DFT results

DFT (r2SCAN) gives B2FeMn [#38] a volume per atom of 8.3 Å³/atom.
hybrid DFT (HSE06) predicts that Zn2SiTe4 [I-42m] has a computed minimum direct band gap of 2.30 eV and a computed band gap with SOC of 1.67 eV.
r²SCAN+rVV10 predicts that potassium hexafluoroaluminate [#225] has a theoretical density of 2.81 g cm⁻³, an energy above the convex hull of competing phases of 21 meV/atom and an E_coh of 4.63 eV per atom.
DFT (r2SCAN) predicts that Ga3Sb4Zn [#121] has a theoretical density of 5.55 g cm⁻³, an energy above the convex hull of competing phases of 28 meV/atom, an E_coh of 2.69 eV per atom and a density of states at the Fermi energy of 0.30 per eV per atom.
DFT (r2SCAN) predicts that CLaMo2Si2 [#123] has a theoretical density of 6.74 g cm⁻³, an energy above the convex hull of competing phases of -41 meV/atom, an E_coh of 5.87 eV per atom and a density of states at the Fermi energy of 0.46 per eV per atom.
r²SCAN+rVV10 predicts that BaMnS4Sn [#43] has a formation enthalpy of -1.29 eV per atom.
DFT (r2SCAN) predicts that Ga3Nb [#139] (NM calculation) has a theoretical density of 8.00 g cm⁻³, an E_coh of 4.09 eV per atom and a density of states at the Fermi energy of 0.147 per eV per atom.
DFT (r2SCAN) predicts that the (0001) surface of Mn3Pd5Sn2 [R-3m] has a work function φ of 3.89 eV.